Formula, Case, Theory, Remark, Shortest bond length O-Si [Å], Longest bond length O-Si [Å], Bond length O-Al (to the adsorbate) [Å]
amorphous SiO2 with 4.1 Si-CH3 groups/nm², "surface O atom (bonded to 2 Si, and to Al of the adsorbate; 1.5 Å below the adsorbate-free surface's top heavy atom) beside intact adsorbed AlEt3, coverage 0.69 per nm²", r2SCAN+rVV10, "one small patch, and a learned potential made the glass; at best metastable, as a reacted form is lower", 1.64, 1.67, 2.10